N12-SX predicts that the (010) surface plane of Mg$_2$CdSe$_3$ (magnesium cadmium selenide) (Cc) (12.7 Å film) has an electron affinity of 3.40 eV.

DFT-r2SCAN gives a (10-11) surface slab of Rb$_2$HfCl$_6$ (rubidium hafnium chloride) (about 12 Å thick ({111} on the underlying cubic axes), with Cs for the outermost Rb) an electron affinity of 2.32 eV.

DFT-r2SCAN gives the (100) surface plane of CrSnO$_4$ (chromium tin oxide) (I-4m2) (7.6 Å film) an electron affinity of 5.26 eV.

DFT-r2SCAN predicts that a 2D sheet of O8 P2 W1 has an electron affinity of 8.09 eV.

DFT (LDA) gives the (010) surface of Pb6Se5Te (C2/m) (19.6 Å film) an electron affinity of 4.40 eV.

DFT-PBEsol gives the (010) surface of ScVO4 (P2/c) (15.6 Å film) an electron affinity of 5.58 eV.

DFT-PBEsol predicts that a (001) surface slab of Pb$_2$RuBiO$_6$ (lead ruthenium bismuth oxide) (about 8 Å thick (on the ordered crystal's own axes), with Sr for the outermost Pb) has an electron affinity of 2.90 eV.

DFT-PBEsol gives a (100) surface slab of Mg$_2$TaN$_3$ (magnesium tantalum nitride) (about 10 Å thick ({11-20} on the underlying hexagonal axes), with Ca for the outermost Mg) an electron affinity of 1.10 eV.

DFT-PBEsol predicts that the (100) surface plane of BaAl$_2$S$_4$ (barium aluminum sulfide) (I422) (7.7 Å film) has an electron affinity of 2.76 eV.

SG4 gives the (010) surface plane of HgZnSe$_2$ (mercury zinc selenide) (Cm) (8.3 Å film) an electron affinity of 4.31 eV.

DFT-r2SCAN gives the (010) surface plane of monoclinic wolframite-type CuWO$_4$ (P2/c) (11.0 Å film) (remark: not the ground state) an electron affinity of 7.31 eV.

r2SCAN+SOC gives the (11-20) surface plane of N2 Se1 Th2 (P-3m1) (4.0 Å film) an electron affinity of 2.45 eV.